We ran B2GP-PLYP-D3(BJ)//ωB97X-D3(BJ) on gaseous IrO2Br2 (name: dibromodioxoiridium) (remark: not checked against measurements) and found that its anion VDE is 4.70 eV.

We ran ωB97M-V//ωB97X-D3(BJ) on gaseous ZnEt2(SMe2) (name: (dimethyl sulfide)diethylzinc) (remark: not checked against measurements; more diffuse functions might bind the anion more; the ion is at best metastable) and found that its vertical detachment energy (VDE) of the anion as a loosely bound fragment complex is 0.12 eV.

When gaseous ZrCl(OMe)3 (name: chlorotrimethoxozirconium) is calculated with B2GP-PLYP-D3(BJ)//ωB97X-D3(BJ) (remark: not checked against measurements; the ion is at best metastable), the anion VDE is 1.35 eV.

When gaseous SnMe3(CF3) (name: trimethyl(trifluoromethyl)tin) is calculated with r2SCAN-D4//ωB97X-D3(BJ) (remark: not checked against measurements; the ion is at best metastable), the anion VDE is 1.55 eV.

When gaseous BMe3(OH2) (name: aquatrimethylboron) is calculated with r2SCAN-D4//ωB97X-D3(BJ) (remark: not checked against measurements; the ion is at best metastable), the vertical detachment energy (VDE) of the anion as a loosely bound fragment complex is 3.00 eV.

We ran B2GP-PLYP-D3(BJ)//ωB97X-D3(BJ) on gaseous HfCl(OMe) (name: chloro(methoxo)hafnium) (remark: not checked against measurements) and found that its anion VDE is 0.83 eV.

When gaseous SiF2Cl2 (name: dichlorodifluorosilane) is calculated with B2GP-PLYP-D3(BJ)//ωB97X-D3(BJ) (remark: not checked against measurements), the anion VDE is 2.78 eV.

We ran r2SCAN-D4//ωB97X-D3(BJ) on gaseous 2-C5F8 (name: octafluoro-2-pentyne) (remark: not checked against measurements) and found that its anion VDE is 2.58 eV.

When gaseous Ta(OH) (name: hydroxotantalum) is calculated with CCSD(T)//ωB97X-D3(BJ) (remark: not checked against measurements), the anion VDE is 0.47 eV.

We ran CCSD(T)//ωB97X-D3(BJ) on gaseous Zr(NMe2)(OH) (name: (dimethylamido)(hydroxo)zirconium) (remark: not checked against measurements) and found that its anion VDE is 0.70 eV.

We ran ωB97M-V//ωB97X-D3(BJ) on gaseous IrCp(py) (name: (cyclopentadienyl)(pyridine)iridium) (remark: not checked against measurements; the ion is at best metastable) and found that its VDE (rearranged anion) is 1.29 eV.

We ran ωB97M-V//ωB97X-D3(BJ) on gaseous HOI (name: hypoiodous acid) (remark: not checked against measurements; spin-contaminated) and found that its anion VDE is 2.93 eV.

We ran ωB97M-V//ωB97X-D3(BJ) on gaseous CrO2Cl (name: chlorodioxochromium) (remark: not checked against measurements; spin-contaminated) and found that its anion VDE is 4.03 eV.

When gaseous SbI2 (name: antimony diiodide) is calculated with ωB97M-V//ωB97X-D3(BJ) (remark: not checked against measurements; a ground state's spin is unsure; probably a little low, as the bonds to iodine come out too short), the anion VDE is 3.60 eV.

When gaseous RuF(NH2) (name: amidofluororuthenium) is calculated with r2SCAN-D4//ωB97X-D3(BJ) (remark: not checked against measurements; an electronic state is unsure), the anion VDE is 1.59 eV.

We ran B2GP-PLYP-D3(BJ)//ωB97X-D3(BJ) on gaseous InMe2(dmp) (name: (3-dimethylaminopropyl)dimethylindium (DADI)) (remark: not checked against measurements; the ion is at best metastable) and found that its VDE (rearranged anion) is 1.03 eV.

When gaseous TaOF (name: fluorooxotantalum) is calculated with PBE0-D3(BJ)//ωB97X-D3(BJ) (remark: not checked against measurements; lacks the spin-orbit correction), the anion VDE is 1.67 eV.

When gaseous Bi(NH2)3 (name: triamidobismuth) is calculated with r2SCAN-D4//ωB97X-D3(BJ) (remark: not checked against measurements; the ion is at best metastable), the anion VDE is 0.91 eV.

We ran r2SCAN-D4//ωB97X-D3(BJ) on gaseous Ta(O)H(OiPr)2 (name: hydridodiisopropoxooxotantalum) (remark: not checked against measurements; the ion is at best metastable) and found that its anion VDE is 0.85 eV.

We ran B2GP-PLYP-D3(BJ)//ωB97X-D3(BJ) on gaseous PdCpF (name: (cyclopentadienyl)fluoropalladium) (remark: not checked against measurements) and found that its anion VDE is 2.65 eV.

When gaseous Zr(SH) (name: (sulfanyl)zirconium) is calculated with r2SCAN-D4//ωB97X-D3(BJ) (remark: not checked against measurements), the VDE (rearranged anion) is 1.51 eV.

We ran PBE0-D3(BJ)//ωB97X-D3(BJ) on gaseous pyridazine (remark: not checked against measurements; more diffuse functions might bind the anion more; the ion is at best metastable) and found that its anion VDE is 0.12 eV.

We ran B2GP-PLYP-D3(BJ)//ωB97X-D3(BJ) on gaseous ZrCp (name: (cyclopentadienyl)zirconium) (remark: not checked against measurements) and found that its anion VDE is 0.66 eV.

We ran r2SCAN-D4//ωB97X-D3(BJ) on gaseous H2S2 (name: disulfane) (remark: not checked against measurements) and found that its anion VDE is 2.32 eV.